Simulation summary

| Crystal | Space group | System | Functional | Remark | Result |
|---|---|---|---|---|---|
| La2PdGa | Imma | interstitial H | r2SCAN | - | H–host binding energy for a single guest atom 0.82 eV; excess volume of the cell with one added H atom over the pristine cell 1.9 Å3; change in the cell's net magnetic moment due to a single hydrogen interstitial 0.00 μB |
| CaLaAlGeO6 | No. 146 | H interstitial (H_i) | r2SCAN | - | H–host binding energy for a single guest atom -3.29 eV; excess volume of the cell with one added H atom over the pristine cell 14.1 Å3; change in the cell's net magnetic moment due to a single hydrogen interstitial 1 μB |
| Mo5TcGe6Si6 | No. 13 | H interstitial (H_i) | r2SCAN | - | H–host binding energy for a single guest atom -1.17 eV; excess volume of the cell with one added H atom over the pristine cell 3.4 Å3; change in the cell's net magnetic moment due to a single hydrogen interstitial 0.00 μB |
| HfCo4Si2 | No. 136 | H interstitial (H_i) | r2SCAN | - | H–host binding energy for a single guest atom -0.30 eV; excess volume of the cell with one added H atom over the pristine cell 1.2 Å3; change in the cell's net magnetic moment due to a single hydrogen interstitial -0.54 μB; decrease in total magnetic moment on adding one H atom 0.54 μB |
| Cr4ZrN5 | No. 87 | H interstitial (H_i) | PBEsol | - | H–host binding energy for a single guest atom -1.80 eV; excess volume of the cell with one added H atom over the pristine cell 3.1 Å3; change in the cell's net magnetic moment due to a single hydrogen interstitial 0.44 μB |
| MgCoGa2 | P21/c | interstitial H | r2SCAN | - | H–host binding energy for a single guest atom -0.12 eV; excess volume of the cell with one added H atom over the pristine cell 2.9 Å3; change in the cell's net magnetic moment due to a single hydrogen interstitial 0.95 μB |
| half-Heusler HfPtGe | - | H interstitial (H_i) | r2SCAN | in a cell of 12 atoms, may include the filling of a band | H–host binding energy for a single guest atom -1.65 eV |
| HoReB4 | No. 55 | H interstitial (H_i) | r2SCAN | 4f moments left out | H–host binding energy for a single guest atom -1.13 eV; excess volume of the cell with one added H atom over the pristine cell 2.4 Å3; change in the cell's net magnetic moment due to a single hydrogen interstitial 0.00 μB |
| Mo2TcGe3Si3 | No. 67 | H interstitial (H_i) | r2SCAN | - | H–host binding energy for a single guest atom -1.36 eV; excess volume of the cell with one added H atom over the pristine cell 6.7 Å3 |
| HfCu2Si2 | P4/nmm | interstitial H | r2SCAN | - | H–host binding energy for a single guest atom -0.33 eV; excess volume of the cell with one added H atom over the pristine cell 2.0 Å3; change in the cell's net magnetic moment due to a single hydrogen interstitial 0.00 μB |
| W4BeB4 | No. 63 | H interstitial (H_i) | r2SCAN | - | H–host binding energy for a single guest atom -1.73 eV; excess volume of the cell with one added H atom over the pristine cell 2.7 Å3 |
| rock salt VC | No. 225 | H interstitial (H_i) | r2SCAN | - | H–host binding energy for a single guest atom -1.69 eV; excess volume of the cell with one added H atom over the pristine cell 3.6 Å3 |